First-principles data

| crystal | case | theory | remark | result |
|---|---|---|---|---|
| phosphosilicate glass with one P to eight Si (modelled as Si32P4O74) | reaction Si-O + H2S → Si-SH + H-O of one molecule with one Si-O bond, mean over 3 typical bonds | r²SCAN+rVV10 | this method missed its lab check on reaction energies; the glass is a bond-switching model | product-state energy with the free molecule plus empty glass as the zero of energy (negative = more stable) 1.28 eV |
| the reaction HCl* → Cl* + H* on Ru/Si-terminated CsCl-type RuSi(110) precovered with 8.2 Cl per nm² | 0.97 nm² cell | rev-vdW-DF2 | not checked against measurements; the surface itself rearranges; the layer rearranges into a higher form than its reference, and a lower one may exist; the layer rearranges into a lower form than its reference; the layer has a lower arrangement that the search missed; the search may have missed a lower arrangement of the layer | energy change of the surface reaction, each species adsorbed on its own 0.27 eV |
| reaction Pt(CH3)2(cod)* + O* → Pt(CH2)(CH3)(cod)* + OH* on Pt(111) | cod: 1,5-cyclooctadiene | r²SCAN+rVV10//rev-vdW-DF2 | this method puts whole depositions too far uphill; an adsorbate's ring lies on the surface, and has nearly left its metal | energy change of the surface reaction, each species adsorbed on its own -0.21 eV |
| clean Cu(111) | reaction Me* + H* → CH4 (ligand's removal by adsorbed hydrogen; following CH4 → Me* + H*), 0.88 nm² cell | RPBE//r²SCAN+rVV10 | not checked against measurements | reaction energy to the separated products -1.28 eV; reaction energy with products still adsorbed -1.17 eV; ΔE<sub>des</sub> of the gaseous product -0.12 eV |
| otherwise H-covered InN(000-1) | reaction SiH3* + H* → SiH4(g) (recombinative desorption) at two neighbouring top atoms (N-SiH3 and N-H), H on three top atoms in four, 1.30 nm² cell | RPBE//r²SCAN+rVV10 | not checked against measurements | reaction energy to the separated products 4.51 eV |
| organosilicate glass (SiCOH) with one methyl group to each Si (modelled as Si22C22O33H66) | reaction Si-CH3 + HBr → Si-Br + CH4 of one molecule with one Si-CH3 bond, at one 1.84 Å bond picked as typical, with the attacked Si bonded to 3 O and 1 C, and the leaving C to 3 H and 1 Si at angles of 109°, 112° and 112° to the bond | rev-vdW-DF2 on r²SCAN+rVV10 geometries | the same calculation in r2SCAN+rVV10 missed its lab check on reaction energies; the glass is a bond-switching model | E(reacted glass) + E(gas-phase by-product) − E(pristine glass) − E(gas-phase reactant) -0.94 eV |
| dissociation of adsorbed CH<sub>2</sub>NH<sub>2</sub> into CHNH<sub>2</sub>* and H* on Al-terminated NiAl(100) | - | rev-vdW-DF2 | not checked against measurements | energy change of the surface reaction, each species adsorbed on its own 0.23 eV |
| As<sub>2</sub>Se<sub>3</sub> with an amorphous structure | reaction As-As + H2 → As-H + H-As of one molecule with one As-As bond, at one 2.54 Å bond picked for a low transition state, with the attacked As bonded to 2 Se and 1 As, and the leaving As to 2 Se and 1 As at angles of 84° and 99° to the bond | r²SCAN+rVV10 | this method missed its lab check on reaction energies; a learned potential made the glass | product-state energy with the free molecule plus empty glass as the zero of energy (negative = more stable) 0.76 eV |
| ZnSnO<sub>3</sub> with an amorphous structure | reaction Zn-O + H2 → Zn-H + H-O of one molecule with one Zn-O bond, lowest found in a search over such bonds | r²SCAN on r²SCAN+rVV10 geometries | the same calculation in r2SCAN+rVV10 missed its lab check on reaction energies; a learned potential made the glass; the search is unsure in glasses with a metal; reducing the cations instead may be far more favourable | product-state energy with the free molecule plus empty glass as the zero of energy (negative = more stable) 0.35 eV |
| hydroxylated monoclinic ZrO2(-111), with 2.3 terminal OH, 2.3 bridging OH and 2.3 H2O per nm² | reaction O-H* + InMe3 → O-InMe2* + CH4 (first ligand exchange), 1.33 nm² cell | ωB97M-V//r²SCAN+rVV10 | not checked against measurements | energy of reaction between isolated reactants and isolated products -2.23 eV; E(adsorbed products) − E(separated reactants), before desorption -2.44 eV; ΔE<sub>des</sub> of the gaseous product 0.21 eV |
| formation of CH<sub>3</sub>* and OH* from CH<sub>3</sub>OH* on iridium (211) precovered with CO at an areal density of 9.1 × 10¹⁴ cm⁻² | 1.09 nm² cell | RPBE//rev-vdW-DF2 | not checked against measurements | energy change of the surface reaction, each species adsorbed on its own 0.67 eV |
| SiCl<sub>3</sub>F* → SiCl<sub>2</sub>F* + Cl* step on ZrSi<sub>2</sub>(021) with Si termination and axes c < a < b | - | optB88-vdW//rev-vdW-DF2 | not checked against measurements | energy change of the surface reaction, each species adsorbed on its own -1.50 eV |
| AlN(10-10), with one OH on each top Al and one H on each top N | reaction O-H* + TiCl4 → O-TiCl3* + HCl (first ligand exchange), 0.93 nm² cell | rev-vdW-DF2//r²SCAN+rVV10 | not checked against measurements; other bonds change too | E(separated products) − E(separated reactants) -0.64 eV; energy of reaction with all products still adsorbed, relative to the isolated reactants -0.98 eV; energy required to desorb the gaseous product 0.34 eV |
| slab of Si(110) whose top-layer atoms are each capped with one H | etch step (*Si)SiF3 + HCl(g) → *SiH + SiClF3(g) (HCl breaking the last Si-Si back bond; once the site has reacted with 2 HF), 1.25 nm² cell | HSE06-D3(BJ)//r²SCAN+rVV10 | not checked against measurements; may include the relief of strain in an etched pit | E(separated products) − E(separated reactants) -1.90 eV; reaction energy ΔE<sub>r</sub> (free reactants to adsorbed products, desorption excluded) -2.22 eV; E<sub>des</sub> of the gaseous product 0.32 eV |
| elementary step Si<sub>2</sub>H<sub>6</sub>_ad → 2 SiH<sub>3</sub>_ad on Mo(321) with an I precoverage of 6.3 × 10¹⁴ atoms/cm² | 1.11 nm² cell | rev-vdW-DF2 | not checked against measurements; the layer rearranges into a higher form than its reference, and a lower one may exist; an adsorbate has partly split; an adsorbed state may be short-lived; it may split as it lands | energy change of the surface reaction, each species adsorbed on its own -1.69 eV |
| O<sub>2</sub>* → 2 O* on PF<sub>3</sub>-precovered Ru(0001) (2.9 PF<sub>3</sub>/nm²) | 1.02 nm² cell | r²SCAN+rVV10//rev-vdW-DF2 | not checked against measurements; an adsorbed state may be short-lived | energy change of the surface reaction, each species adsorbed on its own -4.07 eV |
| surface dissociation step SiH<sub>2</sub>F* + * → SiHF* + H* on Co/Si-terminated CoSi<sub>2</sub>(110) | - | optB88-vdW//rev-vdW-DF2 | not checked against measurements | energy change of the surface reaction, each species adsorbed on its own 0.12 eV |
| reaction SiH<sub>2</sub>I<sub>2</sub>* → SiHI<sub>2</sub>* + H* on Ni-terminated δ-Ni<sub>2</sub>Si(100) (axes b < a < c) precovered with 5.7 Cl per nm² | 1.05 nm² cell | rev-vdW-DF2 | not checked against measurements; an adsorbed state may be short-lived; it may split as it lands | energy change of the surface reaction, each species adsorbed on its own -0.66 eV |
| dissociation of adsorbed Al(C<sub>2</sub>H<sub>5</sub>)F<sub>2</sub> into adsorbed AlF<sub>2</sub> and C<sub>2</sub>H<sub>5</sub> on the Al-terminated (110) surface of D0₂₃ ZrAl<sub>3</sub> | - | optB88-vdW//rev-vdW-DF2 | this method puts whole depositions too far uphill | energy change of the surface reaction, each species adsorbed on its own 0.48 eV |
| dissociation of adsorbed CH<sub>3</sub>C(O)CHC(CH<sub>2</sub>)O into CH<sub>3</sub>CCHC(CH<sub>2</sub>)O* and O* on Al-terminated Ni<sub>2</sub>Al<sub>3</sub>(10-11) | - | optB88-vdW//rev-vdW-DF2 | not checked against measurements | energy change of the surface reaction, each species adsorbed on its own -0.78 eV |
| reaction TaCp(NH)(CO)2* → TaCp(CO)2* + NH* on N-terminated ε-TaN(10-11) | - | optB88-vdW//rev-vdW-DF2 | this method puts whole depositions too far uphill; a pose with a barely broken bond is lower | energy change of the surface reaction, each species adsorbed on its own -0.25 eV |
| dissociation of adsorbed CH<sub>2</sub>NH<sub>2</sub> into CH<sub>2</sub>NH* and H* on Si-terminated Mo<sub>5</sub>Si<sub>3</sub>(110) | - | rev-vdW-DF2 | not checked against measurements | energy change of the surface reaction, each species adsorbed on its own -0.69 eV |
| MeCpH* → MeCp* + H* on Rh(100) | MeCpH: 1-methylcyclopentadiene | RPBE//rev-vdW-DF2 | not checked against measurements | energy change of the surface reaction, each species adsorbed on its own -0.65 eV |
| mono-H diamond(100)-(2×1), one H per dimer atom | etch step (*C)2(*CH)CH + F(g) → (*C)2(*CH)C• + HF(g) (F• taking H), 1.01 nm² cell | RPBE//r²SCAN+rVV10 | not checked against measurements | E<sub>rxn</sub>, isolated reactants to isolated products -1.53 eV |